Simulation summary

rev-vdW-DF2 run on CsRbO [R3̄m, #166] finished: magnetization M = 0.00 μB/atom